| Crystal | Case | Functional | Remark | ΔE(free molecule + empty glass → pre-reaction complex) [eV] |
|---|---|---|---|---|
| low-k organosilicate glass (SiCOH) with a 2:3 CH3:Si ratio (Si₂₇C₁₈O₄₅H₅₄ supercell) | reaction Si-CH3 + HCl → Si-Cl + CH4 of one molecule with one Si-CH3 bond, single typical site: bond length 1.84 Å, Si under attack with 3 O and 1 C neighbors, departing C with 3 H and 1 Si neighbors and angles to the bond of 111°, 111° and 111° | r²SCAN on r²SCAN+rVV10 geometries | not checked against measurements; the glass is a bond-switching model | -0.02 |
| hydrogenated amorphous silicon carbonitride (SiCN:H) with 39% H (modelled as Si36N22C28H54) | reaction Si-H + HF → Si-F + H2 of one molecule with one Si-H bond, at one 1.5 Å bond picked as typical, with the attacked Si bonded to 1 H, 1 N and 2 C, and the leaving H to 1 Si | rev-vdW-DF2 on r²SCAN+rVV10 geometries | not checked against measurements; the glass is a bond-switching model | -0.32 |
| hydrogenated amorphous silicon carbide (a-SiC:H, 42 at.% H, Si₄₀C₄₄H₆₀ cell) | reaction Si-Si + HF → Si-F + H-Si of one molecule with one Si-Si bond, at one 2.49 Å bond picked for a low product, with the attacked Si bonded to 1 H, 2 C and 1 Si, and the leaving Si to 3 C and 1 Si at angles of 98°, 107° and 135° to the bond | rev-vdW-DF2 on r²SCAN+rVV10 geometries | not checked against measurements; the glass is a bond-switching model | -0.27 |
| amorphous SiN:H containing 20 at.% hydrogen (modeled as Si₄₄N₆₂H₂₆) | reaction Si-H + H2O → Si-OH + H2 of one molecule with one Si-H bond, one representative site, reacting bond 1.48 Å, attacked Si coordinated by H (1.48 Å) and 3 N (1.73, 1.74, 1.81 Å), leaving H by 1 Si | r²SCAN on r²SCAN+rVV10 geometries | not checked against measurements; the glass is a bond-switching model | -0.47 |